Computed values

Q: What does r2SCAN+rVV10 give for TiP₂Se₆ [R3] (T = 600 K)?
A: The κ_ph is 1.9 W/m-K, the κ_lat without phonon-isotope scattering is 1.9 W/m-K, the lattice thermal conductivity at a grain size of 100 nm is 1.4 W/m-K, the thermal diffusivity α (lattice only) is 1.2 mm²/s, the constant-volume volumetric heat capacity ρc_v is 1.57 MJ/(m³ K) and the heat-capacity-weighted mean anharmonic linewidth relative to frequency (%) is 2.7.

Task: estimate the r2SCAN+rVV10 result for CsTmS₂ [R3̄m] (T = 600 K).
Answer: frequency below which phonons contribute 50% of κ_L in 100 nm grains 57 cm⁻¹ and frequency below which phonons contribute 90% of κ_L in 100 nm grains 114 cm⁻¹